Computed values

crystal  space group  theory  mean interband ε2 from 800 to 2500 nm
Ga<sub>2</sub>YCa  P4/mmm, tetragonal  r²SCAN  20